Simulation summary

A titanium–hafnium defect pair (Ti_Zr–Hf_Zr) in monoclinic ZrO2 (charge -2, spin 1, about C1 symmetry, nucleus: O with 3 Zr at 2.11 to 2.20 Å and 1 Ti at 2.26 Å, 2.26 Å from the atom with the most spin) was studied in PBEsol on HSE06 geometries, where its isotropic ¹⁷O hyperfine coupling a equals 2.39 MHz, its axial ¹⁷O hyperfine coupling b (A∥ = a + 2b) equals -1.15 MHz, its quadrupole coupling eQVzz/h of ¹⁷O equals -0.53 MHz and its net spin on the atom (in its Voronoi cell) equals 0.039 electrons.